formula, case, method, shortest Hf–O bond length [Å], longest Hf–O bond length [Å], Hf(surface)-C(adsorbate) bond distance [Å]
"HfO₂(1̄11) (monoclinic, clean surface)", "surface Hf atom (bonded to 6 O, and to C of the adsorbate; 1.1 Å below the adsorbate-free surface's top heavy atom) beside intact adsorbed CO, coverage 0.76 per nm²", r2SCAN+rVV10, 2.05, 2.27, 2.50